Simulation summary

We ran PBEsol on orthorhombic intermetallic MoPtNi₂ [Pmm2] and found that its energy difference ΔE with respect to the I4̄m2 phase is 57.89 meV per atom, its ν (Hill average) is 0.310, its v_L (polycrystal) is 5.623 km/s, its polycrystalline transverse sound velocity is 2.953 km/s and its θ_D from elastic constants is 420.6 K.
When tetragonal zirconium tungsten cobalt silicide (ZrWCoSi₂) [I4̄m2] (+1.5% biaxial strain in the (110) plane) is calculated with HSE06 (remark: doubtful), the average volume per atom is 15.7 A^3/atom.
When tetragonal magnesium gallium selenide [P4̄2m] is calculated with HISS, the min. optical phonon freq. at Γ (imag. as negative) is 85.45 cm⁻¹.
We ran HSE06 on orthorhombic ordered Cd₀.₇₅Zn₀.₂₅Se [Amm2] (+3.6% shear strain between [010] and [100]) and found that its min. optical phonon freq. at Γ (imag. as negative) is 37.13 cm⁻¹.
When tetragonal intermetallic YCuSn [P4/nmm] is calculated with PET-OMat-S (machine-learned potential), the bulk modulus B_0 is 74 GPa.
When LiHfPtGa [F-43m] is calculated with PET-OMAD-S (machine-learned potential), the v_L (polycrystal) is 4.201 km/s, the polycrystalline transverse sound velocity is 2.158 km/s and the θ_D from elastic constants is 290.1 K.
When tetragonal cesium zinc chloride (Cs₂ZnCl₅) [P4/mmm] is calculated with r2SCAN, the calculated energy band gap is 0.00 eV.
We ran mTASK on Al3PAs2 [P3m1] and found that its directionally averaged hole effective mass (harmonic mean) is 0.343 m₀.